Calculated properties

r²SCAN gives tetragonal holmium nickel antimonide (Ho5Ni2Sb) (I4/mcm) a V_zz(Ni) of -3.17 ×10²¹ V/m², a Ni quadrupolar asymmetry parameter η_Q of 0.87, a magnitude of the Ni quadrupole coupling constant of 12.4 MHz, a highest-frequency Ni NQR line of 6.93 MHz, a V_zz(Sb) of 0.64 ×10²¹ V/m² and a Sb quadrupolar asymmetry parameter η_Q of 0.00. r²SCAN+rVV10 gives orthorhombic rubidium gold neptunium telluride (RbAuNpTe3) (Cmcm) a V_zz(Rb) of 0.63 ×10²¹ V/m², a Rb quadrupolar asymmetry parameter η_Q of 0.57, a magnitude of the Rb quadrupole coupling constant of 2.02 MHz and a highest-frequency Rb NQR line of 1.07 MHz. r²SCAN gives orthorhombic intermetallic Sc2MoRu3 (Cmmm) a V_zz(Sc) of -0.48 ×10²¹ V/m², a Sc quadrupolar asymmetry parameter η_Q of 0.05, a magnitude of the Sc quadrupole coupling constant of 2.53 MHz, a highest-frequency Sc NQR line of 0.542 MHz, a V_zz(Mo) of 1.49 ×10²¹ V/m² and a Mo quadrupolar asymmetry parameter η_Q of 0.21. r²SCAN+U predicts that tetragonal sodium iron indium fluoride (NaFeInF6) (P4_2nm) has a V_zz(In) of 5.63 ×10²¹ V/m², an In quadrupolar asymmetry parameter η_Q of 0.04, a magnitude of the In quadrupole coupling constant of 105 MHz and a highest-frequency In NQR line of 17.5 MHz.